formula  space group  case  method  remark  formation energy [eV]
GeSiC  P-3m1  neutral C vacancy, 24-atom cell, from the pure elements  vdW-DF-cx  doubtful: it includes the strain energy of another functional's geometry  0.96
Zn5CdS4Se2  Pm, #6  neutral Se on the S site (SeS) (site 3 of 4), pure-element reservoirs, 24-atom supercell  DFT (PBEsol)  -  0.32
Ta4Zr3C7  P1, #1  neutral Ta monovacancy (VTa) (site 3 of 4), pure-element reservoirs, 42-atom supercell  hybrid DFT (HSE06)  doubtful: it includes the strain energy of another functional's geometry  6.18
AlGa4In3As8  Cm, #8  neutral In monovacancy (VIn) (site 1 of 3), pure-element reservoirs, 32-atom supercell  hybrid DFT (HSE06)  doubtful: it includes the strain energy of another functional's geometry  4.12
Ga2TeS  -  neutral Ga monovacancy (VGa) (next to 1 Ga and 3 S) in a sheet, pure-element reservoirs, 48-atom supercell  DFT (PBEsol)  doubtful  2.50
AlAg6Mg  P4/mmm, #123  neutral Ag monovacancy (VAg) (site 1 of 2), pure-element reservoirs, 32-atom supercell  PET-OMat-S (machine-learned potential)  -  0.76
ScCaSb  P4/nmm, #129  neutral Sc on the Ca site (ScCa), pure-element reservoirs, 24-atom supercell  DFT (r2SCAN)  -  0.42
CaPd4Au8  C2/m  neutral Au vacancy (10-fold site), 26-atom cell, from the pure elements  hybrid DFT (HSE06)  doubtful: it includes the strain energy of another functional's geometry  1.06
TlInTiF6  Cm  neutral F vacancy (site 3 of 4), 36-atom cell, from the pure elements  DFT (PBEsol)  -  4.79
ReW2NbSe8  Imm2, #44  neutral W monovacancy (VW), pure-element reservoirs, 24-atom supercell  DFT (LDA)  doubtful: it includes the strain energy of another functional's geometry  4.70
AlScGa3InN6  R3, #146  neutral N monovacancy (VN) (next to 3 Ga and 1 In), pure-element reservoirs, 24-atom supercell  DFT (LDA)  doubtful: it includes the strain energy of another functional's geometry  3.30
Sc5Ge3  Fmmm  neutral Ge vacancy (9-fold site), 32-atom cell, Ge-rich  hybrid DFT (HSE06)  doubtful: it includes the strain energy of another functional's geometry  3.03
WLi2F6  P-31m, #162  neutral W on the Li site (WLi), pure-element reservoirs, 27-atom supercell  DFT (r2SCAN)  -  9.20
TiVSi4  C2/m  neutral Ti vacancy, 36-atom cell, from the pure elements  mBEEF  doubtful: it includes the strain energy of another functional's geometry  2.08
AlPt5  P-62m, #189  neutral Pt monovacancy (VPt) (next to 2 Al and 10 Pt), supercell size: 36 atoms, chemical potential limit: Al-rich  hybrid DFT (HSE06)  doubtful: it includes the strain energy of another functional's geometry  0.78
AlCu2Ti  P63/mmc, #194  neutral Cu monovacancy (VCu), pure-element reservoirs, 32-atom supercell  PET-OMAD-S (machine-learned potential)  -  1.41
Ni3La2P4  P-4m2, #115  neutral Ni monovacancy (VNi) (site 2 of 3), pure-element reservoirs, 36-atom supercell  DFT (PBEsol)  -  1.16
Sn3Ge7  I-4m2, #119  neutral Sn monovacancy (VSn) (next to 4 Sn), supercell size: 30 atoms, chemical potential limit: Ge-rich  DFT (PBEsol)  -  0.42
TlIO4  I41/a  neutral Tl vacancy, 24-atom cell, from the pure elements  DFT (PBEsol)  -  3.17
TiPt4S10  P-3m1  neutral Pt vacancy (site 1 of 2), 45-atom cell, from the pure elements  PET-OMat-S+D3(BJ) (machine-learned potential)  -  4.53
NiRuGe4  Fmmm, #69  neutral Ru monovacancy (VRu), pure-element reservoirs, 24-atom supercell  DFT (PBEsol)  -  1.55
Sc2S  P63mc, #186  neutral Sc monovacancy (VSc) (site 1 of 2), supercell size: 24 atoms, chemical potential limit: Sc-rich  DFT (PBEsol)  -  2.08
PdNi3Ga3Al  R3  neutral Pd-on-Al antisite, 32-atom cell, from the pure elements  BEEF-vdW  doubtful: it includes the strain energy of another functional's geometry  1.56
spinel CdIn2O4  Fd-3m  neutral Zn interstitial, 28-atom cell, from the pure elements  DFT (PBEsol)  doubtful  2.23
Ca5Sr3  R-3m, #166  neutral Sr monovacancy (VSr) (next to 12 Sr), supercell size: 32 atoms, chemical potential limit: Ca-rich  SevenNet-0 (machine-learned potential)  -  0.41
KCu2BiCl6  R-3  neutral Bi vacancy, 40-atom cell, from the pure elements  SevenNet-l3i5 (machine-learned potential)  -  2.10
AlGaIn2Sb4  Pm, #6  neutral Sb monovacancy (VSb) (site 7 of 8), pure-element reservoirs, 32-atom supercell  PET-OMAD-S+D3(BJ) (machine-learned potential)  -  1.98
Ti3ZnO  Cmcm  neutral Ti vacancy (site 1 of 2), 30-atom cell, from the pure elements  r2SCAN+D3(BJ)  -  2.65
Sc2CF2  -  neutral C monovacancy (VC) in a sheet, pure-element reservoirs, 35-atom supercell  DFT (PBEsol)  -  1.91
Fe5GaP  P4/mmm  neutral Ga-on-P antisite, 28-atom cell, from the pure elements  MACE-MPA-0 (machine-learned potential)  -  2.00
Hf3ScN2  P-3m1, #164  neutral O interstitial defect (O_i), pure-element reservoirs, 36-atom supercell  DFT (PBEsol)  -  -5.25
Al3InN4  Pm, #6  neutral N monovacancy (VN) (site 6 of 8), pure-element reservoirs, 32-atom supercell  SevenNet-0 (machine-learned potential)  -  4.38